When alpha-W2C in P-3m1 is calculated with r2SCAN meta-GGA, the K0 is 333 GPa.